DFT results

We ran HISS on interstitial Si near the interface of HfO2/SiO2 on Si(001) (2.2 Å into the amorphous SiO2 from interface 2, the first interface of SiO2 with HfO2, bonded to 4 O at charge +2, bonded to 2 O at charge 0) (remark: one site in one model; shallow levels aren't counted; includes a wider rearrangement of the stack; the defect moves or rebonds away from this site; its depth differs with its charge) and found that its most stable defect charge state with the Fermi energy at the top of the silicon valence band is 2 e and its equilibrium defect charge for the Fermi level at E$_C$ of Si is 0.00 e. We ran HISS on an O vacancy with extra N near the Si(001)/SiO$_2$ interface, model 3 (1.8 Å into the a-SiO$_2$ from interface 1) (remark: one site in one model; shallow levels aren't counted; includes a wider rearrangement of the stack; the defect moves or rebonds away from this site; its depth differs with its charge) and found that its most stable defect charge state with the Fermi energy at the top of the silicon valence band is 1 e and its equilibrium defect charge for the Fermi level at E$_C$ of Si is 0.00 e.